Relaxed structures from a DFT study of interstitial O near the interface of amorphous HfO2 on amorphous Al2O3

They can include metastable forms and reference structures, such as a clean host or a free molecule. Learned potentials proposed many of the starting structures, and made any amorphous part.

A periodic cell (Al52Hf40O159), relaxed in r2SCAN:
251
Lattice="11 0 0 0 11 0 0 0 23.3476" pbc="T T T"
Al 7.803 5.737 0.008
Al 3.317 7.147 0.033
O 0.779 4.53 0.157
Hf 0.067 6.568 0.237
Hf 1.217 9.482 0.389
Hf 4.716 2.322 0.469
O 3.774 5.442 0.531
O 2.442 0.155 0.612
O 9.71 3.149 0.553
O 7.158 7.263 0.648
Hf 8.23 1.893 0.885
Hf 4.511 9.989 0.998
O 10.097 8.289 1.134
Hf 8.082 8.961 1.081
O 1.756 7.565 1.19
O 4.433 7.826 1.34
O 8.617 0.006 1.512
O 7.508 4.964 1.599
O 1 1.945 1.703
O 6.334 9.848 1.777
Hf 5.358 5.835 1.881
O 5.096 3.78 1.979
O 10.232 5.706 2.034
O 4.436 1.196 2.058
Hf 0.101 3.797 2.159
O 0.954 9.787 2.413
O 7.099 1.785 2.68
O 3.497 9.951 2.715
Hf 2.373 0.732 2.79
O 1.686 4.408 3.046
Hf 2.888 8.02 3.096
Hf 10.672 8.258 3.146
O 8.441 9.01 3.161
O 3.91 6.302 3.339
Hf 8.43 5.258 3.353
Hf 7.394 10.885 3.37
O 9.552 3.482 3.522
O 6.602 6.458 3.5
Hf 5.287 2.637 3.688
O 1.202 7.133 3.733
O 3.472 1.846 4.168
O 9.411 6.947 4.207
O 7.095 3.976 4.359
O 8.954 0.536 4.511
O 1.253 0.853 4.456
O 4.503 4.241 4.618
Hf 2.592 5.184 4.617
Hf 7.452 7.934 4.742
O 6.345 9.749 4.717
O 3.182 8.518 4.993
O 10.771 9.129 4.96
Hf 8.386 2.499 5.052
O 6.434 1.574 5.186
Hf 10.764 0.079 5.486
O 1.89 3.528 5.578
Hf 5.7 5.557 5.658
O 7.729 6.059 5.775
O 5.74 7.589 5.864
Hf 4.623 9.287 6.028
O 4.159 0.264 6.086
Hf 2.611 1.638 6.116
O 10.036 5.082 6.126
O 1.308 6.057 6.069
Hf 10.513 7.183 6.102
O 10.273 2.072 6.178
O 8.572 8.615 6.223
O 3.798 5.869 6.479
O 1.405 0.017 6.84
O 8.093 3.17 6.909
O 4.317 2.817 7.008
Hf 0.621 4.138 7.019
Hf 5.638 1.241 7.192
O 0.898 8.213 7.328
O 9.893 10.617 7.411
O 7.718 0.821 7.522
O 6.26 5.001 7.532
Hf 8.406 5.104 7.491
Hf 7.911 9.835 7.589
Hf 2.54 6.961 7.668
O 5.869 10.116 7.683
O 1.577 2.433 7.843
O 3.687 8.701 7.847
O 9.573 6.923 7.865
Hf 9.418 1.797 8.079
O 10.052 3.808 8.421
O 1.476 5.343 8.412
Hf 0.633 9.938 8.375
Hf 4.855 4.032 8.627
O 3.844 0.789 8.662
O 5.984 2.36 8.929
O 4.099 5.904 9.293
O 10.977 0.818 9.373
O 8.386 9.245 9.377
Hf 4.268 9.932 9.424
O 8.358 5.477 9.544
Hf 2.196 1.659 9.616
O 3.16 3.517 9.695
O 2.109 10.345 9.757
O 2.215 7.319 9.933
Hf 9.42 7.329 9.868
O 10.977 8.683 9.927
O 8.843 2.18 9.995
O 5.785 8.451 10.011
Hf 2.155 5.235 10.296
O 5.845 10.946 10.417
Hf 9.561 4.05 10.52
O 0.754 3.787 10.557
O 5.602 3.988 10.794
Hf 5.593 1.897 10.881
Hf 4.524 7.133 10.86
O 10.518 6.045 11.005
Hf 7.236 9.603 11.064
O 3.709 1.492 11.245
O 3.634 8.958 11.233
Hf 10.168 0.845 11.288
Hf 1.512 8.896 11.356
O 8.362 7.859 11.492
O 1.266 1.451 11.586
O 8.226 0.276 11.771
O 3.194 5.937 11.992
O 6.123 6.489 12.028
O 10.145 2.687 12.13
O 8.238 4.433 12.054
Al 6.502 4.746 12.065
O 10.949 10.116 12.1
Al 0.85 3.178 12.225
Al 2.722 1.22 12.722
O 6.45 2.079 12.71
Al 10.725 6.272 12.764
O 1.094 7.444 12.821
Al 7.472 7.319 12.97
O 6.827 9.082 12.992
O 0.618 4.774 13.101
O 2.112 10.437 13.165
Al 8.103 1.323 13.337
O 2.238 2.928 13.34
O 9.055 6.338 13.568
Al 2.709 6.586 13.599
O 4.209 0.656 13.669
O 9.788 0.707 13.715
O 6.584 4.59 13.861
O 3.506 8.168 13.948
Al 0.318 10.661 13.855
Al 8.368 4.535 13.98
Al 5.606 1.538 14.205
Al 3.548 9.991 14.21
O 8.62 2.8 14.309
O 4.369 5.838 14.44
O 6.997 0.458 14.524
Al 1.522 4.084 14.672
O 6.737 7.298 14.743
Al 6.815 9.693 14.659
O 0.873 1.199 14.834
Al 10.219 2.116 14.907
Al 4.864 7.509 14.96
Al 5.385 4.606 15.13
O 1.953 5.827 15.059
O 5.133 9.464 15.222
O 10.824 9.634 15.212
O 10.835 3.806 15.347
O 5.236 2.802 15.405
O 8.217 9.181 15.62
O 2.994 10.739 15.74
O 8.439 5.198 15.803
Al 8.212 7.298 15.876
Al 2.185 1.318 16.01
O 2.406 3.168 15.965
O 9.987 7.08 16.209
Al 9.347 10.428 16.329
O 9.713 1.234 16.356
Al 10.275 5.198 16.434
Al 0.067 8.452 16.51
O 4.22 7.27 16.62
Al 2.355 6.27 16.787
O 5.867 4.931 16.872
Al 4.287 10.258 16.918
O 5.342 0.641 17.17
Al 5.547 2.336 17.152
O 1.636 7.924 17.15
Al 7.64 4.687 17.336
O 0.778 5.508 17.329
O 7.271 2.86 17.368
O 7.35 7.173 17.47
O 8.038 0.013 17.566
Al 8.56 1.682 17.585
O 10.355 9.703 17.632
O 2.55 1.515 17.713
Al 5.568 7.528 17.732
Al 2.59 3.352 17.751
O 5.479 9.244 17.843
O 3.222 5.13 17.888
O 9.637 4.426 17.963
O 2.994 10.063 18.206
O 4.467 3.124 18.391
Al 6.768 10.242 18.447
Al 4.929 4.939 18.455
Al 2.131 8.655 18.683
O 1.22 3.511 18.918
Al 0.249 5.008 18.991
O 7.637 5.17 19.076
O 5.299 6.565 19.146
Al 2.69 0.497 19.25
O 9.158 2.116 19.16
Al 10.722 10.388 19.23
Al 7.972 7.069 19.261
O 7.563 9.001 19.446
O 0.872 0.668 19.513
O 9.671 7.047 19.542
O 6.111 0.542 19.565
Al 8.866 3.935 19.607
O 0.716 9.015 19.682
O 1.109 6.275 19.942
O 3.07 7.906 19.938
Al 1.042 2.316 20.207
O 2.794 2.001 20.263
O 5.385 4.437 20.265
Al 4.006 3.226 20.405
O 9.546 10.834 20.437
O 10.349 4.266 20.541
Al 0.008 7.591 20.457
O 3.634 10.634 20.627
Al 8.527 1.416 20.678
O 6.973 0.488 20.798
Al 2.689 6.312 20.774
O 7.968 3.145 20.959
Al 5.737 6.122 20.975
O 7.213 7.108 20.962
O 2.986 4.536 21.117
Al 3.931 8.89 21.167
Al 7.209 8.868 21.164
Al 5.169 0.329 21.296
O 5.069 2.294 21.475
O 5.593 9.421 21.539
Al 6.436 3.494 21.67
O 4.322 6.967 21.723
O 0.505 2.421 21.917
O 0.09 8.121 22.172
Al 9.623 10.616 22.179
O 8.742 1.112 22.42
Al 10.403 3.893 22.359
O 6.44 5.126 22.394
O 1.946 6.356 22.42
O 8.37 9.376 22.431
O 9.461 5.561 22.719
O 3.104 8.953 22.82
Al 2.522 4.564 22.902
O 0.163 10.961 22.915
O 5.076 0.422 23.068
O 2.838 2.8 23.248
Al 1.365 1.539 23.312
O 6.672 2.702 23.319

A periodic cell (Al52Hf40O159), relaxed in r2SCAN:
251
Lattice="11 0 0 0 11 0 0 0 23.3476" pbc="T T T"
Al 3.314 7.134 0.01
O 0.734 4.508 0.15
Hf 0.035 6.545 0.248
Hf 1.229 9.47 0.331
Hf 4.673 2.481 0.543
O 9.604 3.066 0.513
O 3.772 5.423 0.515
O 2.484 0.142 0.557
O 7.116 7.33 0.583
Hf 8.085 1.765 0.686
Hf 8.074 9.011 1.037
O 10.052 8.245 1.135
Hf 4.483 9.911 1.051
O 1.765 7.58 1.163
O 4.418 7.819 1.34
O 8.63 10.993 1.503
O 7.441 5.069 1.596
O 0.995 1.921 1.663
O 6.298 9.852 1.81
Hf 5.358 5.873 1.881
O 4.365 1.264 2.04
O 5.053 3.832 2.039
O 10.171 5.631 2.009
Hf 0.036 3.748 2.139
O 0.923 9.83 2.347
O 7.002 1.743 2.565
O 3.469 9.944 2.729
Hf 2.353 0.749 2.772
O 1.606 4.389 3.059
Hf 2.822 8.005 3.119
Hf 10.603 8.381 3.144
O 8.422 9.032 3.147
Hf 8.421 5.271 3.333
O 3.846 6.295 3.326
Hf 7.389 10.916 3.37
O 6.551 6.47 3.525
O 9.535 3.498 3.55
Hf 5.285 2.624 3.705
O 1.101 7.204 3.708
O 3.469 1.836 4.181
O 9.392 6.97 4.175
O 7.08 3.966 4.34
O 1.243 0.864 4.44
O 8.961 0.582 4.493
O 4.495 4.235 4.634
Hf 2.589 5.128 4.609
Hf 7.442 7.946 4.734
O 6.339 9.758 4.713
O 3.165 8.506 5.004
O 10.739 9.186 4.973
Hf 8.393 2.529 5.069
O 6.456 1.559 5.153
Hf 10.759 0.126 5.497
O 1.886 3.501 5.586
Hf 5.699 5.565 5.655
O 7.733 6.054 5.755
O 5.745 7.596 5.881
O 1.315 6.049 6.037
Hf 4.622 9.285 6.025
O 4.173 0.262 6.081
Hf 2.626 1.63 6.133
O 10.039 5.086 6.123
Hf 10.52 7.18 6.069
O 10.281 2.101 6.198
O 8.564 8.615 6.218
O 3.799 5.867 6.476
O 1.409 0.025 6.834
O 8.086 3.182 6.925
O 4.333 2.813 7.003
Hf 0.618 4.132 7.022
Hf 5.645 1.236 7.196
O 0.9 8.216 7.301
O 9.895 10.63 7.418
O 7.721 0.825 7.509
O 6.265 5.016 7.531
Hf 8.41 5.122 7.489
Hf 2.538 6.964 7.648
Hf 7.916 9.835 7.586
O 5.873 10.115 7.68
O 9.588 6.931 7.849
O 3.688 8.704 7.844
O 1.586 2.436 7.851
Hf 9.414 1.802 8.097
O 10.056 3.814 8.425
O 1.486 5.345 8.4
Hf 0.638 9.937 8.368
O 3.852 0.789 8.649
Hf 4.869 4.034 8.628
O 5.993 2.357 8.926
O 4.113 5.903 9.299
O 10.985 0.823 9.375
O 8.391 9.243 9.372
Hf 4.275 9.931 9.42
O 8.368 5.491 9.541
Hf 2.207 1.662 9.62
O 3.174 3.521 9.689
O 2.118 10.347 9.748
O 2.219 7.321 9.92
Hf 9.427 7.334 9.861
O 10.988 8.684 9.914
O 8.844 2.189 10.001
O 5.793 8.456 10.006
Hf 2.174 5.245 10.29
O 5.856 10.95 10.406
Hf 9.579 4.06 10.522
O 0.776 3.796 10.554
O 5.615 3.989 10.785
Hf 5.61 1.896 10.881
Hf 4.541 7.136 10.861
O 10.527 6.053 11.006
Hf 7.243 9.605 11.064
O 3.725 1.496 11.241
O 3.641 8.957 11.228
Hf 10.187 0.848 11.296
Hf 1.526 8.889 11.348
O 8.374 7.869 11.491
O 1.286 1.455 11.59
O 8.242 0.274 11.766
O 8.246 4.435 12.045
O 3.207 5.954 12.001
O 6.139 6.493 12.019
O 10.164 2.703 12.116
Al 6.512 4.75 12.055
O 10.982 10.118 12.088
Al 0.872 3.184 12.223
Al 2.747 1.217 12.727
O 6.473 2.079 12.703
Al 10.744 6.277 12.768
O 1.115 7.451 12.826
Al 7.482 7.325 12.969
O 6.824 9.089 12.991
O 0.638 4.778 13.1
O 2.138 10.45 13.189
Al 8.123 1.326 13.329
O 2.255 2.925 13.348
O 9.066 6.338 13.559
Al 2.742 6.605 13.621
O 4.247 0.648 13.655
O 9.829 0.724 13.675
O 6.582 4.59 13.848
Al 0.353 10.665 13.849
Al 8.37 4.535 13.968
O 3.539 8.191 13.988
Al 5.63 1.543 14.202
Al 3.577 10.012 14.25
O 8.638 2.802 14.294
O 7.027 0.467 14.525
O 4.371 5.862 14.472
Al 1.535 4.084 14.673
O 6.752 7.292 14.731
Al 6.838 9.701 14.661
O 0.891 1.197 14.855
Al 10.238 2.112 14.895
Al 4.896 7.527 15.007
Al 5.388 4.611 15.125
O 1.953 5.833 15.068
O 10.844 9.616 15.175
O 10.847 3.799 15.34
O 5.178 9.492 15.28
O 5.231 2.807 15.386
O 8.247 9.158 15.586
O 8.434 5.191 15.782
O 3.057 10.783 15.774
Al 8.228 7.277 15.857
Al 2.203 1.333 16.035
O 2.412 3.189 15.985
O 10.005 7.06 16.182
O 9.693 1.203 16.309
Al 9.351 10.401 16.31
Al 10.263 5.173 16.426
Al 0.086 8.434 16.467
O 4.319 7.336 16.674
Al 2.292 6.245 16.805
O 5.861 4.887 16.874
Al 4.36 10.295 16.979
O 1.653 7.915 17.132
Al 5.527 2.398 17.153
O 5.315 0.723 17.276
Al 7.648 4.666 17.324
O 7.272 2.846 17.35
O 0.741 5.496 17.35
Al 8.544 1.65 17.537
O 7.386 7.148 17.462
O 8.044 10.969 17.549
O 10.383 9.68 17.588
O 2.506 1.539 17.745
Al 2.548 3.378 17.781
Al 5.641 7.612 17.79
O 9.594 4.388 17.93
O 3.207 5.166 17.898
O 5.56 9.332 17.987
O 3.001 10.066 18.211
O 4.43 3.155 18.41
Al 4.918 4.975 18.452
Al 6.916 10.241 18.644
Al 2.153 8.647 18.668
O 1.171 3.534 18.947
Al 0.165 5.046 19.029
O 9.178 2.059 19.105
O 7.624 5.128 19.068
O 5.337 6.589 19.161
Al 10.746 10.363 19.177
Al 2.736 0.508 19.259
Al 8.038 6.975 19.254
O 9.76 6.867 19.496
O 7.683 8.858 19.468
O 0.897 0.617 19.554
Al 8.824 3.839 19.581
O 0.71 8.974 19.647
O 3.086 7.929 19.946
O 6.771 0.436 20.002
O 1.147 6.251 19.952
Al 1.018 2.296 20.199
O 2.77 1.995 20.29
O 5.359 4.449 20.265
O 9.485 10.737 20.306
Al 4.005 3.202 20.396
Al 0.036 7.554 20.446
Al 8.324 1.272 20.483
O 3.863 10.679 20.547
O 10.263 4.231 20.554
O 7.827 3.024 20.835
Al 2.718 6.309 20.772
Al 5.749 6.119 20.961
O 7.297 7.006 20.979
O 2.995 4.526 21.117
Al 4.014 8.913 21.132
Al 5.426 0.325 21.238
Al 7.298 8.745 21.188
O 5.108 2.238 21.42
O 5.697 9.371 21.519
Al 6.393 3.519 21.635
O 4.337 6.965 21.716
O 0.504 2.419 21.912
Al 9.665 10.609 22.043
O 8.738 1.079 22.22
O 0.105 8.1 22.16
Al 10.353 3.845 22.36
O 6.419 5.147 22.373
O 1.943 6.339 22.418
O 8.479 9.326 22.388
O 9.436 5.562 22.725
O 6.571 0.383 22.815
O 3.144 8.957 22.781
O 0.183 10.945 22.837
Al 2.482 4.571 22.877
O 5.099 0.443 23.118
O 2.817 2.815 23.234
Al 1.373 1.528 23.272
O 6.58 2.882 23.343
Al 7.767 5.784 23.32

A periodic cell (Al52Hf40O159), relaxed in r2SCAN:
251
Lattice="11 0 0 0 11 0 0 0 23.3476" pbc="T T T"
O 6.6 2.833 0.045
Al 7.752 5.799 0.007
Al 3.274 7.221 0.021
O 0.717 4.578 0.113
Hf 10.987 6.638 0.203
Hf 4.676 2.355 0.451
O 9.61 3.081 0.455
O 3.699 5.514 0.53
Hf 1.241 9.59 0.454
O 2.408 0.245 0.629
O 7.094 7.326 0.655
Hf 8.124 1.774 0.805
Hf 8.034 9.051 1.043
Hf 4.497 10.032 1.016
O 10.079 8.354 1.092
O 1.712 7.646 1.152
O 4.386 7.879 1.35
O 8.675 0.006 1.63
O 7.466 5.051 1.614
O 0.955 2 1.684
O 6.314 9.925 1.791
Hf 5.314 5.875 1.872
O 5.03 3.832 1.988
O 10.214 5.771 1.971
O 4.424 1.239 2.058
Hf 0.036 3.837 2.113
O 0.886 9.871 2.433
O 7.089 1.796 2.633
O 3.42 9.996 2.695
Hf 2.351 0.808 2.797
O 1.594 4.422 3.058
Hf 2.848 8.048 3.1
Hf 10.61 8.308 3.127
O 8.394 8.989 3.144
O 3.847 6.319 3.321
Hf 8.374 5.285 3.365
Hf 7.402 10.921 3.4
O 9.531 3.542 3.517
O 6.527 6.467 3.536
Hf 5.286 2.67 3.666
O 1.15 7.189 3.708
O 3.474 1.879 4.174
O 9.395 6.956 4.196
O 7.068 3.976 4.352
O 8.963 0.566 4.532
O 1.253 0.896 4.471
O 4.485 4.264 4.616
Hf 2.572 5.182 4.605
Hf 7.43 7.945 4.743
O 6.339 9.755 4.73
O 3.181 8.543 4.984
O 10.739 9.155 4.953
O 6.456 1.566 5.147
Hf 8.399 2.527 5.053
Hf 10.771 0.096 5.493
O 1.894 3.534 5.584
Hf 5.681 5.573 5.658
O 7.723 6.05 5.753
O 5.74 7.603 5.901
O 1.294 6.064 6.05
Hf 4.622 9.298 6.033
O 4.171 0.279 6.077
Hf 2.622 1.65 6.126
O 10.027 5.086 6.127
Hf 10.501 7.191 6.084
O 10.281 2.098 6.188
O 8.563 8.613 6.222
O 3.78 5.894 6.463
O 1.414 0.021 6.839
O 8.081 3.176 6.909
O 4.339 2.828 7.005
Hf 0.613 4.139 7.014
Hf 5.651 1.249 7.177
O 0.89 8.222 7.31
O 9.896 10.623 7.412
O 7.723 0.822 7.51
O 6.257 5.019 7.534
Hf 8.401 5.114 7.49
Hf 7.912 9.835 7.59
Hf 2.525 6.97 7.657
O 5.869 10.126 7.687
O 1.585 2.441 7.843
O 3.679 8.709 7.847
O 9.571 6.927 7.857
Hf 9.418 1.799 8.083
O 10.049 3.81 8.422
O 1.478 5.345 8.404
Hf 0.64 9.943 8.373
Hf 4.874 4.029 8.639
O 3.847 0.791 8.652
O 5.997 2.35 8.928
O 4.11 5.901 9.3
O 10.988 0.822 9.369
O 8.392 9.242 9.375
Hf 4.274 9.934 9.42
O 8.364 5.479 9.545
Hf 2.208 1.664 9.613
O 3.17 3.522 9.687
O 2.119 10.343 9.756
O 2.215 7.317 9.923
Hf 9.428 7.327 9.866
O 10.986 8.678 9.917
O 8.847 2.177 9.996
O 5.795 8.448 10.005
Hf 2.169 5.239 10.291
O 5.856 10.94 10.416
Hf 9.575 4.048 10.519
O 0.774 3.785 10.553
O 5.613 3.98 10.791
Hf 5.617 1.887 10.88
Hf 4.543 7.13 10.861
O 10.528 6.043 11.007
Hf 7.244 9.595 11.065
O 3.727 1.501 11.235
O 3.643 8.95 11.23
Hf 10.189 0.838 11.289
Hf 1.526 8.88 11.345
O 8.373 7.858 11.495
O 1.288 1.446 11.586
O 8.248 0.26 11.769
O 8.244 4.423 12.05
O 3.208 5.946 12
O 6.138 6.481 12.025
O 10.162 2.69 12.115
Al 6.51 4.738 12.062
O 10.989 10.112 12.086
Al 0.871 3.17 12.222
Al 2.755 1.206 12.717
O 6.486 2.069 12.703
Al 10.744 6.265 12.769
O 1.116 7.44 12.828
Al 7.483 7.311 12.971
O 6.825 9.073 12.994
O 0.638 4.764 13.1
O 2.143 10.447 13.195
Al 8.132 1.314 13.328
O 2.251 2.905 13.353
O 4.268 0.629 13.626
O 9.065 6.323 13.564
Al 2.739 6.596 13.617
O 9.835 0.714 13.678
Al 0.358 10.656 13.847
O 6.58 4.567 13.856
Al 8.371 4.518 13.97
O 3.545 8.178 13.99
Al 5.64 1.527 14.194
Al 3.59 10.005 14.241
O 8.641 2.787 14.3
O 7.035 0.45 14.528
O 4.372 5.837 14.477
Al 1.535 4.073 14.669
O 6.752 7.272 14.735
Al 6.84 9.684 14.66
O 0.889 1.181 14.878
Al 10.24 2.095 14.904
Al 4.898 7.503 15.007
Al 5.388 4.585 15.134
O 1.952 5.821 15.062
O 10.841 9.588 15.15
O 10.851 3.781 15.34
O 5.182 9.482 15.281
O 5.237 2.772 15.401
O 8.241 9.134 15.593
O 8.438 5.169 15.789
O 3.097 10.811 15.759
Al 8.227 7.249 15.863
Al 2.216 1.339 16.035
O 2.417 3.191 15.988
O 10.007 7.04 16.182
O 9.682 1.182 16.312
Al 9.343 10.38 16.301
Al 10.266 5.15 16.427
Al 0.093 8.415 16.445
O 4.318 7.306 16.673
Al 2.303 6.227 16.795
O 5.871 4.854 16.881
Al 4.381 10.294 16.968
O 1.668 7.901 17.103
Al 5.538 2.378 17.174
O 5.357 0.697 17.345
Al 7.662 4.635 17.337
O 0.747 5.476 17.346
O 7.284 2.818 17.374
O 7.38 7.1 17.468
Al 8.545 1.616 17.552
O 10.399 9.675 17.557
O 8.053 10.935 17.575
O 2.54 1.545 17.744
Al 2.564 3.379 17.786
Al 5.637 7.586 17.792
O 9.603 4.344 17.932
O 3.217 5.155 17.898
O 5.553 9.303 17.968
O 3.013 10.076 18.178
O 4.445 3.149 18.425
Al 4.93 4.957 18.459
Al 2.198 8.643 18.626
Al 6.875 10.241 18.648
O 1.188 3.526 18.96
Al 0.169 5.028 19.02
O 9.192 1.998 19.13
O 7.634 5.065 19.092
Al 10.798 10.377 19.119
O 5.333 6.568 19.168
Al 2.788 0.512 19.253
Al 8.005 6.939 19.261
O 9.735 6.877 19.444
O 0.937 0.621 19.542
O 7.619 8.831 19.476
Al 8.838 3.782 19.602
O 0.745 8.975 19.569
O 1.141 6.267 19.925
O 3.106 7.953 19.94
O 6.796 0.4 20.049
Al 1.055 2.285 20.208
O 2.802 2 20.311
O 5.388 4.437 20.282
Al 0.021 7.578 20.346
O 9.561 10.644 20.317
Al 4.024 3.222 20.429
Al 8.389 1.146 20.503
O 10.263 4.268 20.54
O 3.919 10.679 20.499
Al 2.706 6.354 20.769
O 7.942 2.93 20.955
Al 5.715 6.093 20.995
O 7.262 6.961 20.981
O 3.005 4.576 21.134
Al 7.237 8.697 21.19
Al 4.009 8.95 21.154
Al 5.438 0.326 21.324
O 5.152 2.26 21.429
O 5.697 9.392 21.618
Al 6.465 3.487 21.683
O 4.325 6.999 21.733
O 0.479 2.434 21.898
O 10.921 8.316 22.012
Al 9.89 10.062 21.955
O 8.716 0.743 22.295
Al 10.347 3.893 22.336
O 6.409 5.122 22.415
O 1.881 6.457 22.384
O 8.44 9.156 22.382
O 7.297 0.466 22.697
O 9.412 5.613 22.708
O 3.115 9.034 22.788
O 0.155 10.933 22.826
Al 2.475 4.622 22.892
O 4.937 0.45 23.044
O 2.804 2.861 23.233
Al 1.338 1.604 23.295
